Simulation summary

Zr2SnSSe5 [Cm] | HSE06+D3(BJ) | calculated Eg (direct): 1.011 eV